First-principles data

| compound | space group | functional | remark | ΔE_f [eV/atom] |
|---|---|---|---|---|
| trigonal NbWS3Te | P3m1 | r2SCAN+D3(BJ) | - | -0.89 |
| hexagonal Sr-Pt-Zn compound SrPt2Zn3 | P6/mmm | r²SCAN | - | -0.66 |
| orthorhombic Y3NbO7 (yttrium niobium oxide) | Cmcm | r2SCAN+D3(BJ)-ATM | - | -3.66 |
| trigonal Nb-W-Mo compound Nb2W3Mo4 | P-3m1 | N12 | - | -0.09 |
| rhombohedral AlKC2O6 | R-3 | SevenNet-0 (machine-learned potential) | - | -1.98 |
| Ge3Sn6C | R3m | r2SCAN+SOC | - | 0.36 |
| cubic Mo-Ni compound MoNi3 | Pm-3n | MS1 | - | 0.00 |
| MgSc2N | R-3m | optB86b-vdW | - | -1.09 |
| hexagonal Ta-Rh-Ni compound TaRhNi | P6_3/mmc | RPA@r2SCAN | doubtful: it includes the strain energy of another functional's geometry | -0.39 |
| tetragonal Hf-Ta-V compound Hf5Ta3V4 | I4mm | rVV10 | doubtful: it includes the strain energy of another functional's geometry | 0.12 |
| rhombohedral ScRbC2O6 | R-3 | mBEEF | - | -2.37 |
| tetragonal Sc-Co-Ag compound ScCo2Ag | P4/mmm | SCAN+rVV10 | doubtful: it relaxed to a cell whose proportions differ from the given one's by over 8% | -0.07 |